DFT-PBEsol run on RhCo (space group P-6m2, hexagonal), substitutional Ni on the Co site, under +2% of biaxial strain in the (0001) plane, 5.56% Ni finished: length of lattice vector a = 2.672 Å, c-axis lattice parameter = 4.084 Å, average bond length at the dopant site (12 nearest neighbors) = 2.618 Å, change in cell volume per atom = -0.057 %
RPBE run on Ba2SrPbO (space group P4/mmm, tetragonal), substitutional Zr on the Sr site, under +3.6% of biaxial strain in the (001) plane, 25% Zr (remark: doubtful: the moment doesn't fit the electron count, so bands are partly filled on this k-mesh) finished: calculated occupied-unoccupied gap = 0.000 eV
DFT (LDA) run on ordered Sn0.5Ge0.5 (space group R-3m, rhombohedral), (0001) facet, 14.1 Å film, hydrogen-capped (remark: doubtful) finished: electronic density of states near the Fermi level (within about 0.2 eV) = 0.025 states/eV per atom
PET-OMAD-S (machine-learned potential) run on aluminum tantalate (space group I4_1md, tetragonal), (110) facet, 9.2 Å film finished: surface energy = 1.3 J m-2
DFT-r2SCAN run on Bi2Sb2SeSTe4 (space group Cm) finished: reciprocal of the direction-averaged inverse hole effective mass = 0.433 m₀, energy relative to the composition-weighted average of BiSbSeTe2 and BiSbSTe2 in their Cm forms = 2.107 meV/atom
DFT-PBE run on Ta5AuS (space group F-43m, cubic) finished: ΔE_f = -0.3 eV per atom
DFT-PBE run on ordered Ba0.5Ca0.5Ga4 (space group Cmmm, orthorhombic) finished: electronic density of states near the Fermi level (within about 0.4 eV) = 0.284 states/eV per atom
MACE-MPA-0 (machine-learned potential) run on Ni3AgZn4 (space group Cmmm, orthorhombic), (010) facet, 12.0 Å film finished: surface energy = 1.6 J m-2
optB88-vdW run on GeBiSbTe4 (space group R3m, rhombohedral), freestanding sheet, 1 layer (remark: doubtful) finished: EA = 5.2 eV
DFT-PBE run on wurtzite zinc sulfide (space group P6_3mc, hexagonal), neutral missing Zn atom, under -0.5% of biaxial strain in the (0001) plane, 36-atom cell, Zn-rich finished: formation energy = 4.0 eV
PW91 run on ordered PbS0.8Se0.2 (space group C2/m, monoclinic), (100) facet, 18.5 Å film finished: calculated minimum vertical band gap = 0.633 eV
DFT-PBE run on AlGa2PAs2 (space group Imm2, orthorhombic), (100) facet, 6.0 Å film finished: avg. NN distance r_NN = 2.406 Å, vertical distance between the film's topmost and bottommost nuclei = 4.539 Å, separation of the closest pair of atoms = 2.351 Å